| Compound | Symmetry | System | Theory | Remark | Result |
|---|---|---|---|---|---|
| monoclinic Al₁₀P₈SbAs | #6 | cell parameters taken from Ga₁₀P₈SbAs | DFT (PBE) | doubtful | CBM effective mass 0.33 m₀ |
| monoclinic GaInB₂N₄ | #10 | - | MACE-MPA-0 (machine-learned potential) | - | Voigt–Reuss–Hill shear modulus 47.00 GPa; Hill Young's modulus E_H 126.0 GPa; Poisson's ratio (Voigt–Reuss–Hill average) 0.340; longitudinal wave velocity of the polycrystalline aggregate 6.456 km s⁻¹; transverse acoustic velocity v_T in polycrystalline form 3.177 km s⁻¹; Debye temperature (elastic) 468.0 K |
| orthorhombic lithium cobalt manganese nitride Li₆CoMnN₄ | #23 | - | PET-OMat-S (machine-learned potential) | - | mean atomic volume 9.0 Å³/atom |
| tetragonal intermetallic Co₂GaSn | #123 | P = 9 GPa | DFT-LDA | - | magnetization M 0.33 μB per atom |
| trigonal GePbCSn | #156 | - | PET-OMat-S (machine-learned potential) | - | second-order elastic constant C44 0.98 GPa |
| tetragonal hafnium oxide HfO₂ | #137 | biaxial ε_∥ = -1%, (110) plane | revPBE | - | strain-induced change in total energy 2.886 meV atom⁻¹; average in-plane stress (tensile positive) -3.864 GPa |
| CsO | Immm | +1% uniaxial strain along [001] | DFT (PBEsol) | - | calculated minimum direct energy gap 1.782 eV |
| GeZrO4 | Pc | - | DFT (PBEsol) | - | formation energy -2.64 eV per atom |